Calculations on the gas-phase reaction HfEt(NMe2)3 → HfH(NMe2)3 + C2H4 with ωB97M(2)//PBE0-D3(BJ) (remark: not checked against measurements) yield a ΔH_298K for the reaction of 116.6 kJ/mol. Calculations on the gas-phase reaction IrF5 + SiH4 → IrHF4 + SiH3F with PBE0-D3(BJ) (remark: not checked against measurements; spin-orbit coupling is treated only roughly; a ground state's spin is unsure) yield a ΔH_298K for the reaction of -267.9 kJ/mol and a molar reaction entropy Δ_rS_m at 298 K and 1 bar of 6 J/(mol K). With ωB97M(2)//PBE0-D3(BJ), we obtain for the gas-phase reaction Mo(O)HBr2 → MoOBr + HBr (remark: not checked against measurements) a ΔH_298K for the reaction of 258.3 kJ/mol. With PW6B95-D3(BJ)//ωB97X-D3(BJ), we obtain for Ni(CH2CHCH2)2 + AlH3 → NiH(CH2CHCH2) + AlH2(CH2CHCH2) (gas-phase ligand exchange) (remark: not checked against measurements) a 298 K reaction enthalpy of 111.2 kJ/mol. Calculations on the gas-phase reaction cyclo[CH(SiCl3)CHCHCHCH] → cyclo[C(SiCl2)CHCHCHCH] + HCl with rev-vdW-DF2//PBE0-D3(BJ) (remark: not checked against measurements) yield a ΔH_298K of reaction of 266.7 kJ/mol. Calculations on the gas-phase reaction CoCp2 + HF → CoCpF + CpH with ωB97M-V//PBE0-D3(BJ) in PySCF (remark: not checked against measurements; unsure, as CCSD(T) disagrees; a ground state's spin is unsure) yield a ΔH_298K for the reaction of 49.1 kJ/mol. Calculations on the gas-phase reaction between MoOCl3 and CH3 yielding MoOCl2 and CH3Cl by abstraction with PW6B95-D3(BJ)//ωB97X-D3(BJ) (remark: the same calculation in ωB97M-V missed its lab check on transition metals' reaction enthalpies) yield a 298 K reaction enthalpy of -27.0 kJ/mol. Calculations on the gas-phase reaction Al(CH3CH(CH2)CH3)2(dmap) → Al(CH3NCH2CH(CH3)O)(CH3CH(CH2)CH3)2 + CH3 (dmap: 1-dimethylamino-2-propoxide) with ωB97M-V//PBE0-D3(BJ) (remark: not checked against measurements) yield a ΔH_298K of reaction of 327.7 kJ/mol. Calculations on the gas-phase reaction SiCl2(CH3)2 → SiCl2CH3 + CH3 with r2SCAN-D4//PBE0-D3(BJ) (remark: not checked against measurements) yield a ΔH_298K of reaction of 359.8 kJ/mol. Calculations on the gas-phase reaction CH2NCCH → CHCNCH + H with ωB97M(2)//PBE0-D3(BJ) yield a ΔH_298K of reaction of 417.7 kJ/mol. Calculations on the gas-phase oxidative addition Ru(PhEt) + CH3CH2I → Ru(C2H5)(PhEt)I (PhEt: ethylbenzene) with PW6B95-D3(BJ)//ωB97X-D3(BJ) (ωB97X-V for some structures) (remark: the same calculation in ωB97M-V missed its lab check on transition metals' reaction enthalpies) yield a 298 K reaction enthalpy of -303.8 kJ/mol. Calculations on the gas-phase reaction CH3Cl → CH3 + Cl with ωB97M(2)//PBE0-D3(BJ) yield a ΔH_298K of reaction of 351.2 kJ/mol. With ωB97M(2)//PBE0-D3(BJ), we obtain for the gas-phase reaction VI4 + NH3 → VI3(NH2) + HI (remark: not checked against measurements) a ΔH_298K for the reaction of 61.2 kJ/mol. Calculations on the protonolysis reaction RhCl(CO)2 + (CH3)2NNH2 → Rh(CH3N(CH3)NH)(CO)2 + HCl in the gas phase with PW6B95-D3(BJ)//ωB97X-D3(BJ) (remark: the same calculation in ωB97M-V missed its lab check on transition metals' reaction enthalpies) yield a 298 K reaction enthalpy of -13.7 kJ/mol. With CCSD(T)//ωB97X-D3(BJ), we obtain for the gas-phase ligand exchange SiH2Cl2 + AlI3 → SiHCl2I + AlHI2 (remark: not checked against measurements) a 298 K reaction enthalpy of 67.6 kJ/mol. With r2SCAN-D4//ωB97X-D3(BJ), we obtain for gas-phase silyl group transfer between TiCl4 and SiH2Cl2 producing Ti(SiHCl2)Cl3 and HCl (remark: not checked against measurements) a 298 K reaction enthalpy of 171.1 kJ/mol. With r2SCAN-D4//PBE0-D3(BJ), we obtain for the gas-phase reaction GeEtCl3 → GeHCl3 + C2H4 (remark: not checked against measurements) a ΔH_298K for the reaction of 148.9 kJ/mol. With ωB97M-V//PBE0-D3(BJ), we obtain for the gas-phase reaction HfCl4 + HF → HfFCl3 + HCl a ΔH_298K for the reaction of -23.8 kJ/mol, a reaction Gibbs free energy at 298 K and 1 bar of -28 kJ/mol, a reaction Gibbs free energy at 500 K and 1 bar of -32 kJ/mol and a reaction Gibbs free energy at 700 K and 1 bar of -36 kJ/mol. With ωB97M-V//PBE0-D3(BJ), we obtain for the gas-phase reaction Bi(OEt)3 + H2O → Bi(OH)(OEt)2 + EtOH (remark: not checked against measurements) a ΔH_298K for the reaction of 2.3 kJ/mol, a reaction Gibbs free energy at 298 K and 1 bar of -4 kJ/mol, a reaction Gibbs free energy at 500 K and 1 bar of -11 kJ/mol and a reaction Gibbs free energy at 700 K and 1 bar of -17 kJ/mol. With ωB97M-V//PBE0-D3(BJ), we obtain for the gas-phase reaction IrCp(CO)2 → IrCp(CO) + CO (remark: not checked against measurements; a ground state's spin is unsure) a ΔH_298K of reaction of 271.4 kJ/mol. Calculations on the gas-phase reaction Ta((CH3)3CN)(N(CH3)2)3 → Ta((CH3)3CN)(CH3NCH2)(N(CH3)2) + HN(CH3)2 with ωB97M(2)//PBE0-D3(BJ) (remark: not checked against measurements) yield a ΔH_298K of reaction of 268.1 kJ/mol. Calculations on the gas-phase silylation SiH2Cl2 + SiH2Cl2 → SiH2ClSiHCl2 + HCl with PW6B95-D3(BJ)//ωB97X-D3(BJ) (remark: not checked against measurements) yield a 298 K reaction enthalpy of 96.6 kJ/mol. Calculations on the gas-phase reaction InCl2(O2CH) → InHCl2 + CO2 with ωB97M(2)//PBE0-D3(BJ) (remark: not checked against measurements) yield a ΔH_298K for the reaction of 70.9 kJ/mol. Calculations on the gas-phase reaction Si(NEtMe)(OMe)3 → Si(NHMe)(OMe)3 + C2H4 with PBE0-D3(BJ) (remark: not checked against measurements) yield a ΔH_298K for the reaction of 91.5 kJ/mol and a molar reaction entropy Δ_rS_m at 298 K and 1 bar of 174 J/(mol K). With ωB97M-V//PBE0-D3(BJ), we obtain for the gas-phase reaction GaH2(vinyl) → GaH + C2H4 (remark: not checked against measurements) a ΔH_298K for the reaction of 55.4 kJ/mol, a reaction Gibbs free energy at 298 K and 1 bar of 19 kJ/mol, a reaction Gibbs free energy at 500 K and 1 bar of -5 kJ/mol and a reaction Gibbs free energy at 700 K and 1 bar of -28 kJ/mol. Calculations on the gas-phase reaction Si(CH3)3(OCH3) + SiF(OH)(OSiH3)2 → Si(CH3)3(OSiF(OSiH3)2) + CH3OH (second reactant: a molecular model of a silanol beside a fluoride; surface modeled: silica) with PBE0-D3(BJ)//ωB97X-D3(BJ) (remark: not checked against measurements) yield a 298 K reaction enthalpy of -27.3 kJ/mol. With ωB97M-V//PBE0-D3(BJ), we obtain for the gas-phase reaction iPr-dad → CH3CH(CH3)NCHCHN + CH3CHCH3 (iPr-dad: 1,4-diisopropyl-1,4-diazabutadiene) (remark: not checked against measurements) a ΔH_298K of reaction of 320.3 kJ/mol. Calculations on the gas-phase reaction AlCl2(OMe) → AlHCl2 + HCHO with CCSD(T)//PBE0-D3(BJ) (remark: not checked against measurements) yield a ΔH_298K for the reaction of 212.1 kJ/mol. With CCSD(T)//ωB97X-D3(BJ), we obtain for the bimolecular oxidative-addition reaction between PtCl2(CO)2(g) and CH3OH(g) producing PtH(CH3O)Cl2(CO)2(g) (remark: the same calculation in ωB97M-V missed its lab check on transition metals' reaction enthalpies) a 298 K reaction enthalpy of 167.4 kJ/mol. Calculations on the gas-phase reaction between MoOCl3 and SiH3 yielding MoOCl2 and SiH3Cl by abstraction with PBE0-D3(BJ)//ωB97X-D3(BJ) (remark: the same calculation in ωB97M-V missed its lab check on transition metals' reaction enthalpies) yield a 298 K reaction enthalpy of -120.7 kJ/mol. With ωB97M-V//PBE0-D3(BJ), we obtain for the gas-phase reaction MoO2Br2 → MoO2Br + Br (remark: not checked against measurements) a ΔH_298K of reaction of 329.2 kJ/mol. Calculations on the gas-phase oxidative addition PtCl2(CO) + SiH2Cl2 → Pt(SiH2Cl)Cl3(CO) with r2SCAN-D4//ωB97X-D3(BJ) (remark: the same calculation in ωB97M-V missed its lab check on transition metals' reaction enthalpies; a species has a lower, rearranged form) yield a 298 K reaction enthalpy of -27.8 kJ/mol.